Computed values

## low-density a-InGaZnO4 (ρ = 5.24 g/cm³), O atom (bonded to 2 In and 1 Zn; 3.45 Å from the defect) at interstitial H (charge -1; as H on metal; nearest metals Zn at 1.7 Å, Zn at 1.8 Å, In at 3.1 Å, In at 3.4 Å and Zn at 3.7 Å)
LAK on r²SCAN geometries results
remark: such values missed their lab check; a learned potential made the glass; the structure isn't a minimum in HSE06; usually not the lowest form at this charge; includes a lasting rearrangement of the glass; the sign means little, as η is near 1
¹⁷O quadrupolar coupling constant C_Q: -4.37 MHz